DFT results

ordered Na0.5Li0.5AuF4 (C2/m, monoclinic) / HSE06 (remark: doubtful: it includes the strain energy of another functional's geometry) / energy of mixing ΔE_mix (reference states: LiAuF4 and NaAuF4, both in space group C2/m) 5.182 meV atom⁻¹